compound  symmetry  functional  computed smallest valence-to-conduction band separation at the same k-point [eV]  mass per unit volume [g/cc]  formation energy with respect to competing phases [meV/atom]
InAlTe2  R3m  HSE06+D3  1.57  5.26  67